| crystal | space group | method | remark | result |
|---|---|---|---|---|
| PbZnTe2 | R-3m | PET-OMAD-S (machine-learned potential) | - | incompressibility 49 GPa |
| CdCrTe2 | Cm | DFT-PBEsol | not the ground state | avg. NN distance at the Cr site (4 neighbors) 2.666 Å |